DFT results

1. PtAl2 in No. 225, CaF2 prototype, tensile axis ∥ [100], constant hydrostatic P = 8 GPa, other σij relaxed, σ = ε = 0 under pressure alone: DFT (r2SCAN) stiffness of the softest long-wavelength acoustic mode at a tensile strain of 7.5% 0.7 GPa
2. ZnO in No. 186, hexagonal wurtzite, compressive loading parallel to [2-1-10], cell otherwise free to deform: DFT (r2SCAN) (remark: past the first instability in r2SCAN) lowest elastic wave modulus when strained 14% in compression -0.7 GPa, lowest elastic wave modulus when strained 16% in compression -9.3 GPa, lowest elastic wave modulus when strained 18% in compression -18.4 GPa, lowest elastic wave modulus when strained 20% in compression -29.8 GPa, lowest elastic wave modulus when strained 30% in compression -118.7 GPa
3. InAs in No. 216, tensile loading in the [211] direction, uniaxial stress state: DFT (r2SCAN) stiffness of the softest long-wavelength acoustic mode at a tensile strain of 17.5% 6.0 GPa
4. MoS2 in No. 194, polytype 2H, shear plane (10-10), shear direction [-12-10], other σij = 0: r2SCAN+rVV10 (remark: past the first instability in r2SCAN+rVV10) minimum eigenvalue of the acoustic tensor at 17.5% shear strain -3.0 GPa
5. Rh2Si in No. 62, Co2Si-type phase, cell edges b < a < c, stretched along [100] with zero transverse and shear stresses: DFT (r2SCAN) stiffness of the softest long-wavelength acoustic mode at a tensile strain of 17.5% 8.7 GPa
6. Sn in No. 141, β-Sn-type lattice, uniaxial tension in the [001] direction, transverse and shear stresses relaxed: DFT (r2SCAN) stiffness of the softest long-wavelength acoustic mode at a tensile strain of 2.5% 5.4 GPa
7. CdSe in No. 186, wurtzite, uniaxial tension along [10-10], all other stress components relaxed: DFT (r2SCAN) stiffness of the softest long-wavelength acoustic mode at a tensile strain of 17.5% 2.9 GPa
8. TiB2 in P6/mmm, AlB2-type structure, in shear on (0001) along [1-100], other stresses relaxed: DFT (r2SCAN) minimum eigenvalue of the acoustic tensor at 24.5% shear strain 50.6 GPa